At the PBEsol (partly with r2SCAN force constants) + T-matrix and Boltzmann transport level, the point defect Zn_i in alpha-gallia (No. 167) (charge state +2, free-carrier scattering neglected, defect concentration 1 × 10²⁰ cm⁻³, directionally averaged) (remark: the same calculation in r2SCAN missed its lab check on dopants that give free carriers; the defect's scattering is probably a little low) shows a LTC at room temperature with a 20 nm boundary MFP of 4.86 W/(m K), a LTC at room temperature with a 100 nm boundary MFP of 7.02 W/(m K) and a LTC at room temperature with a 1000 nm boundary MFP of 10.1 W/(m K).